Crystal	Symmetry	Case	Method	Tc (anisotropic Eliashberg, r2SCAN, any SOC correction included) [K]
monoclinic Ca₂AgGa₃	Cm	-	anisotropic Eliashberg theory in r²SCAN	0.4
tetragonal La₃In₄Ge	I4/mcm	-	anisotropic Eliashberg theory in r²SCAN	3.0
hexagonal CaLa₂Cu₆	P6/mmm	-	anisotropic Eliashberg theory in r²SCAN	0.5
TiAlGe	Cmcm	-	anisotropic Eliashberg theory in r²SCAN	0.0
cubic LiNiBe₄	F4̄3m	-	anisotropic Eliashberg theory in r²SCAN	3.7
A15 Mo3Ge	Pm-3n	-	anisotropic Eliashberg theory in r²SCAN	1.3
cubic Sc₄RhAl₃	Im3̄m	spin-orbit: if heavy	anisotropic Eliashberg theory in r²SCAN	0.0
In4AsSe3	I4/mmm	-	anisotropic Eliashberg theory in r²SCAN	3.6
ScGe	Cmcm	-	anisotropic Eliashberg theory in r²SCAN	0.0
orthorhombic Ti₈CN₃	Cmmm	spin-orbit: if heavy	anisotropic Eliashberg theory in r²SCAN	0.0
cubic niobium monoxide	Pm3̄m	-	anisotropic Eliashberg theory in r²SCAN	3.2
orthorhombic ordered TiGa₁.₅Al₀.₅	Cmmm	-	anisotropic Eliashberg theory in r²SCAN	0.0